Computed values

V4ZnSi7(20-1) (C2/c, no. 15) | r²SCAN | surface energy 2.04 J/m2
Tl5Ir3O14(21-31) (R-3m, no. 166) | r²SCAN | surface energy 1.15 J/m2